K3Cu2F7 (space group I4/mmm), neutral F vacancy (site 3 of 3), 24-atom cell; r²SCAN+rVV10; density of states within about 0.4 eV of the Fermi level 0.158 states/eV per atom; spin polarisation near the Fermi level -98.92 %; net spin moment of the cell 3 μB; largest spin moment on one atom 0.659 μB